Within GGA-PBEsol, a neutral As-on-Se antisite in Sc2AsSe [P4/mmm] (32-atom cell, from the pure elements) is found to have an E_f of 0.53 eV.
Within r²SCAN, the Ge(Pt)^{0} defect in Pd3Pt3GeSi2 [P3, no. 143] (27-atom cell, chemical potentials of the pure elements) is found to have an E_f of 2.95 eV.
The Va(Ge)^{0} defect (8-fold site) in Mg4BaGe3 [P4/mmm, no. 123] (32-atom cell, chemical potentials of the pure elements) was studied in MACE-MPA-0 (machine-learned potential), where its E_f equals 1.91 eV.
Within r2SCAN+D3(BJ)-ATM, a neutral Sc vacancy (site 2 of 3) in Y2Sc3InN6 [C2] (36-atom cell, from the pure elements) is found to have an E_f of 9.87 eV.
Within GGA-PBEsol, the Mg(Ru)^{0} defect in RuMgAs [Pnma, no. 62] (24-atom cell, chemical potentials of the pure elements) is found to have an E_f of 0.83 eV.
Within GGA-PBEsol, the Va(Cu)^{0} defect in Al2CuCo3 [P4mm, no. 99] (24-atom cell, chemical potentials of the pure elements) is found to have an E_f of 1.16 eV.
The Va(Li)^{0} defect (site 1 of 2) in ScYLi2Se4 [P2/m, no. 10] (32-atom cell, chemical potentials of the pure elements) was studied in HSE (remark: doubtful: it includes the strain energy of another functional's geometry), where its E_f equals 3.31 eV.
A neutral Ti-on-Zr antisite in ZrTiSe4 [C2/m] (36-atom cell, from the pure elements) was studied in PET-MAD-S 1.6 (machine-learned potential) (remark: doubtful: it includes the strain energy of another functional's geometry), where its E_f equals 0.68 eV.
Within r2SCAN+rVV10, the N(i)^{0} defect in monoclinic V6C5 [C2/m, no. 12] (V-rich case, periodic cell with 33 atoms) is found to have an E_f of -0.49 eV.
Within GGA-PBEsol, the O(i)^{0} defect in MnSc6As2 [P-62m, no. 189] (27-atom cell, chemical potentials of the pure elements) is found to have an E_f of -5.27 eV.
The S(Pt)^{0} defect (site 2 of 3) in Pt3SnS4Se4 [P3m1, no. 156] (48-atom cell, chemical potentials of the pure elements) was studied in r2SCAN+D3(BJ), where its E_f equals 2.19 eV.
The Cu(Sn)^{0} defect in GaSn2CuO4 [C2/m, no. 12] (32-atom cell, chemical potentials of the pure elements) was studied in r²SCAN, where its E_f equals 1.69 eV.
A neutral Cd-on-P antisite (next to 1 Ag, 3 Cd and 3 La) in LaAgCdP2 [P3m1] (30-atom cell, from the pure elements) was studied in PET-MAD-S 1.6 (machine-learned potential), where its E_f equals 2.75 eV.
Within vdW-DF2, the La(Ag)^{0} defect in AgLaBaS3 [C2/m, no. 12] (36-atom cell, chemical potentials of the pure elements) (remark: doubtful: it includes the strain energy of another functional's geometry) is found to have an E_f of -1.44 eV.
The Va(Zn)^{0} defect (site 3 of 3) in Zn3Cd4Te7 [Imm2, no. 44] (28-atom cell, chemical potentials of the pure elements) was studied in SevenNet-l3i5 (machine-learned potential), where its E_f equals 1.66 eV.
A neutral Si-on-Cu antisite (next to 6 Cu and 6 Si) in Cu3Si2 [R-3m] (35-atom cell, Si-rich) was studied in rev-vdW-DF2 (remark: doubtful: it includes the strain energy of another functional's geometry), where its E_f equals 1.35 eV.
Within GGA-PBEsol, the H(i)^{0} defect in AuBa3 [Cmcm, no. 63] (Au-rich case, periodic cell with 24 atoms) is found to have an E_f of -0.70 eV.
Within r²SCAN, the Al(Rh)^{0} defect in AlRh2Ta [I4/mmm, no. 139] (32-atom cell, chemical potentials of the pure elements) is found to have an E_f of 1.86 eV.
The In(Ag)^{0} defect in In2Ag [Fm-3m, no. 225] (In-rich case, periodic cell with 24 atoms) was studied in r²SCAN (remark: doubtful), where its E_f equals 0.12 eV.
Within GGA-PBEsol, a neutral Ti-on-Hf antisite in HfTiSe4 [Imma] (24-atom cell, from the pure elements) is found to have an E_f of 0.59 eV.
Within SevenNet-l3i5 (machine-learned potential), the Va(As)^{0} defect (site 3 of 3) in AlGa6As5Sb2 [I-4m2, no. 119] (28-atom cell, chemical potentials of the pure elements) is found to have an E_f of 2.49 eV.
The In(Sc)^{0} defect (site 2 of 2) in In3Sc4Mg [Pmma, no. 51] (32-atom cell, chemical potentials of the pure elements) was studied in GGA-PBEsol, where its E_f equals 0.66 eV.
The Va(Nb)^{0} defect in W3Nb [Fm-3m, no. 225] (W-rich case, periodic cell with 32 atoms) was studied in GGA-PBEsol, where its E_f equals 4.20 eV.
Within r²SCAN, the Va(Sr)^{0} defect (16-fold site) in Ag2Au9Sr3 [C2/m, no. 12] (28-atom cell, chemical potentials of the pure elements) is found to have an E_f of 3.83 eV.
Within MACE-MPA-0 (machine-learned potential), the Va(Ge)^{0} defect in In3AuSr3Ge2 [P31m, no. 157] (27-atom cell, chemical potentials of the pure elements) is found to have an E_f of 0.82 eV.
A neutral Sc vacancy (4-fold site) in Sc2InN [Cmcm] (32-atom cell, from the pure elements) was studied in MS-PBEl (remark: doubtful: it includes the strain energy of another functional's geometry), where its E_f equals 3.02 eV.
Within SG4, the Va(W)^{0} defect in MoWTaP3 [R3, no. 146] (24-atom cell, chemical potentials of the pure elements) (remark: doubtful: it includes the strain energy of another functional's geometry) is found to have an E_f of 2.12 eV.
Within PET-OMat-S (machine-learned potential), the B(i)^{0} defect in MoHf2Ti2C5 [R-3m, no. 166] (40-atom cell, chemical potentials of the pure elements) is found to have an E_f of 1.73 eV.
Within OFR2, a neutral Au vacancy (next to 4 Au and 8 Pd) in Pd4Au3Al [I4/mmm] (32-atom cell, from the pure elements) (remark: doubtful: it includes the strain energy of another functional's geometry) is found to have an E_f of 1.53 eV.
Within PET-OMat-S (machine-learned potential), the Zr(Pd)^{0} defect in In2Cu2PdPtZr2 [P-4m2, no. 115] (32-atom cell, chemical potentials of the pure elements) is found to have an E_f of 2.85 eV.
The Si(i)^{0} defect in SnSi2As4 [P-42m, no. 111] (28-atom cell, chemical potentials of the pure elements) was studied in HSE (remark: doubtful: it includes the strain energy of another functional's geometry), where its E_f equals 2.23 eV.
The Va(Zn)^{0} defect (next to 8 Hf, 2 Mn and 4 Zn) in Zn5MnHf6 [Immm, no. 71] (24-atom cell, chemical potentials of the pure elements) was studied in GGA-PBEsol, where its E_f equals 1.74 eV.